Crystal, System, Method, Remark, Result
thermal ALD of CoSi2 on Si-terminated CoSi2(111) using Co(CO)3(NO) and then SiH4, "doses: 10 Pa for 2 s then 100 Pa for 10 s, with 5 s purges", a mean-field microkinetic model on optB88-vdW//rev-vdW-DF2 (worse than guessing on published processes), "this model missed its lab check; the model has no sink for the precursor's carbon, so any that stays limits growth; saturation is unsure, as dense layers rebuild the surface; no growth of CoSi2, with solid Si3N4 favoured; that may be false, as this functional puts deposition too far uphill", net Co growth per cycle (100 °C) 0.00 atoms/nm²; net Si growth per cycle (100 °C) 0.00 atoms/nm²; net Co growth per cycle (200 °C) 0.00 atoms/nm²; net Si growth per cycle (200 °C) 0.00 atoms/nm²; net Co growth per cycle (400 °C) 0.00 atoms/nm²; net Si growth per cycle (400 °C) 0.00 atoms/nm²
"thermally activated (plasma-free) ALD of CoSi on CoSi(100) exposing both Co and Si, half-cycles in the order Co(CO)3(NO), SiH4", "doses: 10 Pa for 2 s then 100 Pa for 10 s, with 5 s purges", a mean-field microkinetic model on optB88-vdW//rev-vdW-DF2 (worse than guessing on published processes), "this model missed its lab check; growth from the precursor alone may be false; the model has no sink for the precursor's carbon, so any that stays limits growth; saturation is unsure, as dense layers rebuild the surface; no growth of CoSi, with solid Si3N4 favoured; that may be false, as this functional puts deposition too far uphill", net Co growth per cycle (100 °C) 0.00 atoms/nm²; net Si growth per cycle (100 °C) 0.00 atoms/nm²